Within r2SCAN + spin-orbit coupling, C12H12BiCl3N2 (space group P-1, No. 2) is found to have a valence spin splitting of 0.00 meV, a valence spin splitting coefficient α of 0.00 eV Å, a conduction spin splitting of 0.00 meV and a conduction spin splitting coefficient α of 0.00 eV Å.